DFT results

| Formula | Symmetry | Case | Method | Remark | Result |
|---|---|---|---|---|---|
| K2FeO6I | Fm-3m | neutral He in an interstitial position, 40-atom simulation cell | r²SCANh | not the ground state | theoretical widest gap in the density of states around E_F 1.422 eV; theoretical energy gap between occupied and unoccupied states 1.422 eV; total spin moment m_s of the cell 20 μ_B; maximum spin magnetic moment on a single atom 4.143 μ_B |
| magnesium pyrovanadate | C2/m | P-for-O substitution (4-fold site), 1/21 substitution | r2SCAN | - | total spin moment m_s of the cell 1 μ_B; maximum spin magnetic moment on a single atom 0.404 μ_B |
| BaPd2SnSb | P21/m | - | r2SCAN | - | separation of the closest pair of atoms 2.682 angstrom |
| Pb6Se5 | C2/m | - | PBEsol | without LO-TO splitting | top zone-centre optical mode 144 1/cm |
| HfTi5N6 | P4/mmm | neutral Ti-on-Hf antisite, 48-atom cell | optB88-vdW | - | DOS within ~0.4 eV of E_F 0.430 states/eV per atom |
| SrRhZn | P4/nmm | - | AM05 | - | theoretical bandgap 0.00 eV |
| CsCl-type ScIr | - | (110) face, 9.0 Å thick film | r2SCAN | - | γ_surf 2.00 J/m^2 |
| silica | P212121 | Mg-for-Si substitution (site 2 of 2), 1/16 substitution | r2SCAN | - | lattice parameter along the a axis 6.985 angstrom; b 7.077 angstrom; lattice parameter c 7.281 angstrom; average nearest-neighbor distance at the 4-coordinate dopant site 1.904 angstrom; per-atom volume change ΔV/V_0 4.565 % |